* Ru(EtCp)(dmpd) adsorbed on Ru(10-15) precovered with 5.9 NH per nm², 1.69 nm² cell, dmpd: 2,4-dimethylpentadienyl: rev-vdW-DF2 (remark: the layer rearranges into a higher form than its reference, and a lower one may exist; the search may have missed a lower arrangement of the layer) minimum Ru-Ru bond length between adsorbate and surface 2.48 Å, minimum bond length from adsorbed-species carbon to surface ruthenium 2.15 Å, minimum bond length from adsorbed-species hydrogen to surface ruthenium 1.95 Å, longest intra-adsorbate C-C bond length 1.54 Å, longest intra-adsorbate Ru-C bond length 2.26 Å, intramolecular C–H bond length of the adsorbed species 1.17 Å